Simulation summary

## beta-TeI
r2SCAN+rVV10 results
elastic constant (C46): -1.3 GPa

## RhRuNiTi (space group #47)
r2SCAN results
elastic constant (C44): 160 GPa
elastic constant (C55): 162 GPa
elastic constant (C66): 167 GPa

## Co13Fe2 (space group #2)
r2SCAN results
elastic constant (C44): 128 GPa
elastic constant (C55): 91.7 GPa
elastic constant (C66): 87.0 GPa
elastic constant (C14): 20.1 GPa
elastic constant (C15): 31.7 GPa
elastic constant (C16): -34.9 GPa

## NaNdP4O12 (space group P21/c)
r2SCAN results
elastic constant (C44): 24.8 GPa
elastic constant (C55): 30.2 GPa
elastic constant (C66): 41.4 GPa
elastic constant (C15): 2.0 GPa
elastic constant (C25): -0.1 GPa
elastic constant (C35): 4.0 GPa

## GaAgMg2 (space group #123)
r2SCAN results
elastic constant (C11): 71.7 GPa
elastic constant (C12): 59.6 GPa
elastic constant (C13): 55.8 GPa
elastic constant (C33): 72.8 GPa
elastic constant (C44): 46.4 GPa
elastic constant (C66): 36.8 GPa

## GaY3OS (space group #11)
r2SCAN results
elastic constant (C44): 38.3 GPa
elastic constant (C55): 34.8 GPa
elastic constant (C66): 68.5 GPa
elastic constant (C15): -3.5 GPa
elastic constant (C25): -5.2 GPa
elastic constant (C35): -11.4 GPa

## SNAS (NbAl3Sr3Si2O14)
r2SCAN results
elastic constant (C11): 165 GPa
elastic constant (C12): 65.1 GPa
elastic constant (C13): 75.6 GPa
elastic constant (C33): 207 GPa
elastic constant (C44): 63.7 GPa
elastic constant (C14): -4.7 GPa

## AlRuTi6 (space group #12)
r2SCAN results
elastic constant (C11): 214 GPa
elastic constant (C12): 78.5 GPa
elastic constant (C13): 82.5 GPa
elastic constant (C22): 229 GPa
elastic constant (C23): 90.6 GPa
elastic constant (C33): 215 GPa

## SnNbHfB (space group #164)
r2SCAN results
elastic constant (C11): 213 GPa
elastic constant (C12): 52.1 GPa
elastic constant (C13): 109 GPa
elastic constant (C33): 240 GPa
elastic constant (C44): 99.2 GPa
elastic constant (C14): 1.1 GPa

## Ag4SF4 (space group #12)
r2SCAN results
elastic constant (C46): -0.7 GPa

## AuPtSr5 (space group #11)
r2SCAN results
elastic constant (C11): 27.0 GPa
elastic constant (C12): 16.4 GPa
elastic constant (C13): 14.4 GPa
elastic constant (C22): 38.1 GPa
elastic constant (C23): 20.0 GPa
elastic constant (C33): 26.0 GPa

## Na2Cu2P2O7F2 (space group #15)
r2SCAN results
elastic constant (C11): 115 GPa
elastic constant (C12): 29.8 GPa
elastic constant (C13): 32.9 GPa
elastic constant (C22): 77.7 GPa
elastic constant (C23): 54.0 GPa
elastic constant (C33): 106 GPa

## SnSrS3 (space group #148)
r2SCAN+rVV10 results
elastic constant (C11): 98.6 GPa
elastic constant (C12): 59.4 GPa
elastic constant (C13): 37.7 GPa
elastic constant (C33): 76.2 GPa
elastic constant (C44): 21.9 GPa
elastic constant (C14): -0.6 GPa

## Pd8Y2As (space group #123)
r2SCAN results
elastic constant (C11): 203 GPa
elastic constant (C12): 114 GPa
elastic constant (C13): 112 GPa
elastic constant (C33): 208 GPa
elastic constant (C44): 56.2 GPa
elastic constant (C66): 65.6 GPa

## Pd4Te3Br4 (space group #2)
r2SCAN+rVV10 results
elastic constant (C24): -5.3 GPa
elastic constant (C25): -2.9 GPa
elastic constant (C26): 5.8 GPa
elastic constant (C34): -0.7 GPa
elastic constant (C35): -3.1 GPa
elastic constant (C36): 0.5 GPa

## Pd12FeTi3 (space group #123)
r2SCAN results
elastic constant (C11): 280 GPa
elastic constant (C12): 151 GPa
elastic constant (C13): 151 GPa
elastic constant (C33): 278 GPa
elastic constant (C44): 115 GPa
elastic constant (C66): 117 GPa